According to optB88-vdW//r2SCAN+rVV10, tricarbonyl(2,3-dimethylbutadiene)ruthenium adsorbed on amorphous Al2O3 with 7.2 F per nm² (1.11 nm² cell) (remark: not checked against measurements; one patch of a glass that a learned potential made; the slab has a lower form) has a molecular adsorption energy (negative if bound) of -1.35 eV.

According to rev-vdW-DF2//r2SCAN+rVV10, tricarbonyl(trimethylenemethane)ruthenium adsorbed on a full inhibitor layer of p-toluidine (bound by toluidine → C7H8N* + ½ H2; 1.9 per nm²), less one molecule per cell, on Ru(0001) (clean surface) (cell footprint 1.57 nm²) (remark: not checked against measurements) has a molecular adsorption energy (negative if bound) of -3.39 eV.

At the ωB97M-V//r2SCAN+rVV10 level, tricarbonyl(2,3-dimethylbutadiene)ruthenium adsorbed on Si(110), with one H on each top Si atom (1.25 nm² cell) (remark: not checked against measurements) shows a molecular adsorption energy (negative if bound) of -0.55 eV.

According to optB88-vdW//r2SCAN+rVV10, ZrCl4 adsorbed on a full inhibitor layer of aniline (bound by aniline → C6H6N* + ½ H2; 2.7 per nm²), less one molecule per cell, on W(110) (clean surface) (cell footprint 1.48 nm²) (remark: not checked against measurements) has a molecular adsorption energy (negative if bound) of -2.73 eV.